First-principles data

Within PBE, Be2CuZnAl2 (Pm, No. 6) is found to have an a-axis length of 5.701 Å, a cell length b of 4.914 Å, a cell parameter along the c axis of 6.452 Å, a ρ_calc of 4.067 g/cm3, an average nearest-neighbor distance of 2.311 Å and a lattice angle β of the conventional cell of 114.8 deg.

Within LDA, SnS2 (I-42d, No. 122) is found to have a mean atomic volume of 25.3 Å³/atom.

Within LDA, Cs2LiGaH4F2 (C2/m, No. 12) (uniaxial strain ε = -1% along [001]) is found to have a strain energy E_s of 0.349 meV atom⁻¹ and a uniaxial stress σ (positive in tension) of -0.774 GPa.

Within LDA, ordered In0.75Ga0.25P (I-43m, No. 217) is found to have a formation energy from the elements of 0.15 eV atom⁻¹.